Compound  Symmetry  Theory  Result
Sc2IrPdAl4  Amm2  DFT-r2SCAN  3d orbital population per Sc atom (occupied states) 1.8; DOS-weighted average of E − EF over occupied Sc 3d states -2.00 eV; 5d orbital population per Ir atom (occupied states) 8.2; DOS-weighted average of E − EF over occupied Ir 5d states -3.08 eV; 4d orbital population per Pd atom (occupied states) 9.3; DOS-weighted average of E − EF over occupied Pd 4d states -4.14 eV
LaZn2Ga2  I4/mmm  DFT-r2SCAN  unsigned quadrupole coupling constant (QCC) of Zn 10.4 MHz; highest nuclear quadrupole resonance frequency of zinc 3.12 MHz; electric field gradient (EFG) Vzz at gallium nuclei 1.89 ×10²¹ V/m²; Ga quadrupolar asymmetry parameter ηQ 0.00; unsigned quadrupole coupling constant (QCC) of Ga 7.81 MHz; highest nuclear quadrupole resonance frequency of gallium 3.91 MHz